{"formula": "gaseous SnH2(tBu)", "case": "name: (tert-butyl)dihydridotin", "xc": "ωB97M-V//ωB97X-D3(BJ)", "Sn 5p character of the vertically ionized orbital [%]": 68, "Sn 5s character of the vertically ionized orbital [%]": 10, "C 2p character of the vertically ionized orbital [%]": 10, "H 1s character of the vertically ionized orbital [%]": 9, "r_rms (ionized orbital, vertical ionization) [angstrom]": 1.9}